DFT results

- trigonal Ge1 Si2 (P3m1, No. 156), neutral point defect Si_Ge (site 2 of 4), 48-atom simulation cell: DFT (LDA) avg. 1NN radial relaxation around the defect (+ outward, − inward) -0.032 Å, maximum host-atom displacement Δr_max 0.038 Å
- monoclinic Al3 As3 In1 P1 (Pm, No. 6), neutral point defect P_i, 32-atom simulation cell: DFT-r2SCAN (remark: doubtful) net μ_spin per cell 1 μ_B
- orthorhombic Co1 Fe5 Ni2 (Cmm2, No. 35): DFT-PBEsol average DOS within approximately ±0.2 eV of the Fermi level 1.035 states/eV per atom, spin polarization near the Fermi level -16.64 %, largest on-site spin moment 2.538 μ_B
- YBiTe3 (R3m), sheet, 2 layers: DFT-PBE (remark: doubtful) VBM depth below vacuum 5.80 eV
- Bi1 Br1 I5 Sb1, two-dimensional crystal: DFT-PBEsol (remark: doubtful: the cell and its end members may not have kept one structure) mixing enthalpy ΔH_mix with respect to BiSbI6 and BiSbBr6 in the same 2D structure 1.390 meV/atom
- GeBiSbTe4 (R3m), sheet, 2 layers: DFT-HSE06 theoretical electronic band gap 0.85 eV [experiment: bulk GeBiSbTe4 (trigonal, R-3m): band gap = 0.2 eV]
- Rh (Fm-3m), (001) surface, 11.5 Å film: WC work function 5.20 eV [experiment: Rh (Fm-3m): work function = 4.98 eV (thermionic)]
- tetragonal Pb1 S2 Sn1 (P4/mmm, No. 123): SevenNet-l3i5 (machine-learned potential) (remark: doubtful: the cell and its end members may not have kept one structure) PbS–SnS mixing energy (Fm-3m endmembers as reference) 5.447 meV/atom
- orthorhombic ordered Hf0.5Ti0.5O2 (Pmn21, No. 31), neutral point defect V_Ti, 24-atom simulation cell: vdW-DF2 net μ_spin per cell 2 μ_B, largest on-site spin moment 0.932 μ_B
- Na3PS4 (I-43m), (001) surface, 17.3 Å film: DFT (LDA) (remark: doubtful: it includes the strain energy of another functional's geometry) γ_surf 0.47 J/m^2
- monoclinic Ge2 Ni3 Pt1 Si2 (Pm, No. 6), neutral point defect Pt_i, 32-atom cell, μ_i = μ_i(pure element): MACE-MPA-0 (machine-learned potential) energy of formation 0.47 eV
- hexagonal Ba1 Na1 P1 (P-62m, No. 189): HSE06@PBE theoretical smallest direct gap 1.560 eV